Calculated properties

1. BaGaGe (space group P-6m2, no. 187): DFT-r2SCAN formation energy -0.64 eV per atom
2. Ca2Mn2As2O (space group C2/m, no. 12): DFT-r2SCAN bulk modulus 63 GPa
3. Co2Si (space group Pnma): DFT-r2SCAN shear modulus 117 GPa, Young's modulus 302 GPa [experiment: Young's modulus = 150 GPa]
4. ThCu4Au (space group F-43m, no. 216): DFT-r2SCAN bulk modulus 137 GPa
5. K5Bi4 (space group C2/m): r²SCAN+rVV10 volume 41.4 Å³ per atom
6. SnIrSe (space group P21/c, no. 14): r²SCAN+rVV10 density 10.69 g/cm³, energy above competing phases 1 meV/atom, cohesive energy 5.01 eV/atom
7. TlIn3S5 (space group C2/m): DD-RSH-CAM with spin-orbit coupling calculated excess of the least direct gap over the band gap by DD-RSH-CAM 0.10 eV
8. Nb2Pt (space group P42/mnm), (110) surface: DFT-r2SCAN surface energy 2.47 J/m²